the reaction N2H4* → 2 NH2* on Mo(110) precovered with 8.9 Cl per nm², 1.12 nm² cell by optB88-vdW//rev-vdW-DF2 (remark: the same calculation in rev-vdW-DF2 missed its lab check on clean surfaces' barriers; the layer rearranges into a higher form than its reference, and a lower one may exist; any barrier to entering the layer is left out) => energy of the transition state relative to the gas-phase reactant 0.23 eV
the reaction SiF3CH3* → CH3* + SiF3* on Ru(0001) by RPBE//rev-vdW-DF2 => energy of the transition state relative to the gas-phase reactant 1.57 eV